Calculated properties

crystal  space group  case  functional  remark  result  experimental value
TiAl3  I4/mmm  Re on Al's site, the lowest of the inequivalent sites  optB86b-vdW on r²SCAN geometries  not checked against measurements  solution energy (against bulk Re and bulk Al) 0.97 eV  -
pristine W(110)  -  O atom (bonded to H and O, and to W of the surface) of intact adsorbed H2O2, coverage 0.88 per nm²  r²SCAN+rVV10  at best metastable, as a reacted form is lower  bond length O-H 0.97 Å; bond length O-O 1.50 Å; bond length O-W (to the surface) 2.19 Å; height above the adsorbate-free surface's top heavy atom 2.3 Å  -
amorphous ternary oxide containing indium and zinc in a mole ratio of 2 to 1  -  In atom (bonded to 4 O; to 5 O without the defect; 2.56 Å from the defect) at an O vacancy (charge +2; the missing O was bonded to 3 In and 1 Zn; nearest metals In at 2.0 Å, Zn at 2.4 Å, In at 2.5 Å, In at 2.6 Å and Zn at 3.2 Å)  r²SCAN  not checked against measurements; a learned potential made the glass; without the cell's charged background, about 0.2 eV higher per unit of positive charge; with the core hole its sign may differ  initial-state In 1s binding-energy shift (relative to its element's mean in the defect-free film) 0.38 eV; initial-state In 1s binding-energy shift (relative to the same atom without the defect) 0.23 eV  -
low-density a-InGaZnO$_{4}$ model with ρ = 5.24 g·cm⁻³  -  In atom (with a share of the trapped electrons; neighbours O at 2.09, 2.19, 2.21 and 2.57 Å; nearest metal In at 2.74 Å; 1.56 Å from the defect) at an O vacancy with one H 3.9 Å away (charge -1; as H on metal; the missing O was bonded to 2 In and 1 Ga; the metals nearest to the vacant site are In at 1.6 Å, In at 2.0 Å, In at 2.9 Å, In at 3.5 Å and Ga at 3.5 Å)  HSE06 on r²SCAN geometries  such values missed their lab check, which had only other elements; a learned potential made the glass; metals trap two of the electrons, and in HSE06 such forms are almost never as stable as charge +1  quadrupole coupling C_Q of ¹¹⁵In -374 MHz; field-gradient asymmetry η 0.09  -
ReCoB  Pnma  -  RPBE  not checked against measurements; the lattice has imaginary phonons at 295 K in one or more functionals  ballistic conductance per area (across the (001) plane) 0.454 ×10¹⁵ S/m²; ballistic conductance per area (across the (100) plane) 0.379 ×10¹⁵ S/m²; ballistic conductance per area (across the (010) plane) 0.720 ×10¹⁵ S/m²; ballistic conductance per area (across the (110) plane) 0.648 ×10¹⁵ S/m²; ballistic conductance per area (across the (101) plane) 0.415 ×10¹⁵ S/m²; ballistic conductance per area (across the (011) plane) 0.670 ×10¹⁵ S/m²  -
Co(CH$_{2}$CHCH$_{2}$)(CO)$_{3}$(ads) → Co(CO)$_{3}$(ads) + CH$_{2}$CHCH$_{2}$(ads) on Co(0001)  -  -  rev-vdW-DF2  it probably has a faster way to split  Co-C distance in the transition state (breaking bond) 2.49 Å; magnitude of the transition state's imaginary frequency (rigid slab) 22 cm-1; net Bader charge on the adsorbate in the transition state -1.14 e; zero-point correction to the forward barrier -0.06 eV  -
Cl on O's site in amorphous Ga-Zn oxide (Ga:Zn = 1:1)  -  at an O site originally bonded to Ga at 1.83 Å, Ga at 1.88 Å, Zn at 1.99 Å  HISS  a learned potential made the glass; not checked against measurements; one site in one model; includes a lasting rearrangement of the glass  Fermi level, counted upwards from the conduction band minimum, at which the ion takes two electrons and parts into a neutral O vacancy and a distant ion (charge +1) 0.17 eV  -
tetragonal strontium titanium trioxide  -  Cd$_{\mathrm{Ti}}$ defect, net spin 1 μB at charge +1 and 0 μB at charge 0, in a metastable form at charge 0  r²SCAN + one-dimensional multiphonon theory with HSE06 coupling  one charge would lose its carrier to a band; depends on the cell's size; may include a distortion of the host itself; from an extrapolated curve; such values missed their lab check badly, and real capture can be far faster  direct multiphonon capture cross-section at 300 K (hole capture at charge 0) 5.5e-18 cm²  -
interstitial O near the interface of SiO2 on 4H-SiC(11-20)  -  0.4 Å into the amorphous SiO2 from interface 2, bonded to 1 C + 2 Si at charge 0, bonded to 2 Si at charge -2, Fermi level at the VBM of 4H-SiC, against O2 molecules  HSE  one site in one model; its rebonding leaves an atom further out short of a bond; its depth differs with its charge; not checked against measurements  formation energy (charge -1) 2.54 eV  -
In-Ga-Zn oxide (amorphous, 2:3:1 metal atomic ratio)  -  O atom (bonded to 2 In and 1 Ga; 2.51 Å from the defect) at an O vacancy (charge +2; the missing O was bonded to 3 In and 1 Ga; nearest metals In at 2.4 Å, In at 2.4 Å, In at 2.5 Å, Ga at 2.6 Å and Ga at 2.6 Å)  r²SCAN  such values missed their lab check; a learned potential made the glass; includes a lasting rearrangement of the glass  quadrupole coupling C_Q of ¹⁷O 4.96 MHz; field-gradient asymmetry η 0.37  -
hydroxylated ($\bar{1}$11) face of monoclinic-phase HfO$_{2}$ with singly coordinated OH at 2.3 nm⁻² and bridging OH at 2.3 nm⁻²  -  band of the Hf-O stretch of OH bonded to two Hf (mixed with the bend of OH bonded to two Hf; the higher in wavenumber of 2 such; one mode per cell) at the reacting site after the step O-H* + HfBr4 → O-HfBr3* + HBr, 1.3 nm² cell  rev-vdW-DF2  the product may have lower forms  mean length of the stretching bonds 2.060 Å  -
amorphous ternary oxide containing gallium and zinc in a mole ratio of 1 to 5  -  O atom (bonded to 1 Ga and 2 Zn; to 2 Ga and 2 Zn without the defect; 3.96 Å from the defect) at interstitial H (charge +1; as a hydroxyl; nearest metals Zn at 2.4 Å, Ga at 2.5 Å, Zn at 2.6 Å, Zn at 2.6 Å and Zn at 2.8 Å)  HSE06 on r²SCAN geometries  such values missed their lab check; a learned potential made the glass; includes a lasting rearrangement of the glass  quadrupole coupling C_Q of ¹⁷O -2.36 MHz  -
tungsten monocarbide (WC)  P$\bar{6}$m2  Pt diffusion by exchange with a vacancy, on C's site, paired with a vacancy of C  optB86b-vdW on r²SCAN geometries  not checked against measurements; an upper bound; activation energies built on it missed their lab check  migration barrier (within the (001) plane) 3.96 eV; upper bound on the migration barrier (in all three dimensions) 4.91 eV; top of the highest hop in which the guest moves (above the lowest guest-vacancy pair) 1.80 eV  -
a single Ni adatom at an A step (with a square microfacet) of Ir(111)  -  -  transition-state theory on PBEsol with r²SCAN+rVV10's prefactor  the same calculation in r2SCAN+rVV10 missed its lab check on barriers; functionals disagree on its spin; the prefactor is assumed, and may be tenfold off  rate per path of descending the step by exchange (25 °C) 1.3e-06 s⁻¹; rate per path of descending the step by exchange (100 °C) 0.0064 s⁻¹; rate per path of descending the step by exchange (250 °C) 100 s⁻¹; rate per path of descending the step by exchange (400 °C) 22000 s⁻¹  -
aluminium arsenide (AlAs)  F$\bar{4}$3m  under a constant hydrostatic pressure of 4 GPa  r²SCAN  -  lattice constant a 5.586 Å  AlAs (zincblende, F-43m) at ambient pressure: a = 5.661 Å (298 K)
cubic BN (boron nitride)  F-43m  zinc-on-boron substitution, charge +1, spin 1, about C3v symmetry, nucleus: Zn with 4 N at 1.79 to 1.83 Å, part of the defect, 1.83 Å from the atom with the most spin  r²SCAN on HSE06 geometries  the isotropic part lacks core polarization  isotropic ⁶⁷Zn hyperfine coupling a -27.9 MHz; axial ⁶⁷Zn hyperfine coupling b (A∥ = a + 2b) -5.74 MHz  -
beta-gallium sesquioxide  -  Ti$_{\mathrm{Ga}}$-Ca$_{\mathrm{Ga}}$ associate, in its lowest form at each charge  HSEsol  not checked against measurements  relaxation volume (charge +1, Fermi level at the valence band top) 11.1 Å³; relaxation volume (charge +1, Fermi level at the conduction band bottom) 18.2 Å³  -
baddeleyite (zirconium(IV) oxide)  -  Mo$_{\mathrm{Zr}}$ defect, charge +1, spin 1/2, about C1 symmetry, nucleus: Zr with 7 O at 2.05 to 2.27 Å, 3.43 Å from the atom with the most spin  PBEsol on HSE06 geometries  not checked against measurements  quadrupole coupling eQVzz/h of ⁹¹Zr -26.3 MHz  -
amorphous In-Ga-Zn oxide (In:Ga:Zn = 1:1:4)  -  O atom (bonded to 4 Zn; 3.11 Å from the defect) at an O vacancy with one H 3.4 Å away (charge -1; as H on metal; the missing O was bonded to 1 Ga and 2 Zn; the metals nearest to the vacant site are Zn at 1.6 Å, Zn at 1.7 Å, Zn at 2.1 Å, Zn at 2.2 Å and Zn at 3.3 Å)  r²SCAN  such values missed their lab check; a learned potential made the glass; it may ionize in a larger cell; metals trap two of the electrons, and in HSE06 such forms are almost never as stable as charge +1; includes a lasting rearrangement of the glass  quadrupole coupling C_Q of ¹⁷O 3.31 MHz; field-gradient asymmetry η 0.72  -
As vacancy near the heterointerface of In$_{0.5}$Al$_{0.5}$As grown pseudomorphically on In$_{0.5}$Ga$_{0.5}$As(001)  -  3.7 Å into the In0.5Ga0.5As from interface 1, at a site bonded to 2 Ga + 2 In  TASK  one site in one model; a metastable level in HSE06; the same calculation in HSE06 missed its lab check  transition level above valence band of In0.5Ga0.5As (+1/0) 0.69 eV  -
reaction Rh(C2H4)2(acac)(g) + 1/2 CH3OH(g) → Rh(s) + Hacac(g) + 2 C2H4(g) + 1/2 HCHO(g)  -  Hacac: acetylacetone (enol), acac: acetylacetonate  r²SCAN+rVV10//rev-vdW-DF2  this method missed its lab check, putting depositions too far uphill  electronic reaction energy 0.78 eV; reaction free energy with each gas at 1 bar (200 °C) -0.92 eV; reaction free energy with each gas at 1 bar (300 °C) -1.24 eV; reaction free energy with each gas at 1 bar (400 °C) -1.55 eV  -
Ti$_{2}$AlN  P6$_{3}$/mmc  Pd$_{\mathrm{Ti}}$ defect  RPBE on r²SCAN geometries  not checked against measurements  solution energy (against bulk Pd and bulk Ti) 1.88 eV  -
vacancy-containing BaZrO$_{3}$ perovskite (1 Ba-site and 1 O-site vacancy in 8 formula units)  -  lowest arrangement found, stress-free, space group Amm2  r²SCAN+rVV10  not checked against measurements  share of O in the valence band edge 0.99; share of Zr in the conduction band edge 0.52; share of O in the conduction band edge 0.34; share of Ba in the conduction band edge 0.13  -
hafnium disilicide (HfSi$_{2}$)  Cmcm  self-supporting film (orientation (010), thickness 3.16 nm), 21 atomic layers, both faces Si-terminated and cut 2.10 Å above the next Hf layer, 300 K, current along [001]  PBEsol + non-self-consistent spin-orbit coupling on rescaled r²SCAN geometries  not checked against measurements  ballistic conductance per width 15.6 G₀/nm; ballistic conductance per cross-sectional area 0.384 ×10¹⁵ S/m²; ratio to the bulk's ballistic conductance per area 0.923; ratio to the bulk's conductivity (at the same constant relaxation time) 0.863  -